Computed values

Within DFT-PBE, the (001) surface plane of CrB-type niobium monoboride [No. 63] (slab thickness = 7.9 Å) is found to have a work function of 3.4 eV. Measurements on NbB (Cmcm) find a work function of 3.61 eV (298 K). A (10-10) slab of TaMoN2 (thickness ≈ 7 Å, P substituted for the outermost N) was studied in PW91, where its work function equals 5.0 eV. Within rev-vdW-DF2, the (100) surface of Ti2SiGe3 [C2] (8.7 Å film) is found to have a work function of 4.5 eV. The (110) surface plane of half-Heusler MgCuSn (slab thickness = 8.7 Å) was studied in DFT-PBEsol, where its work function equals 4.3 eV.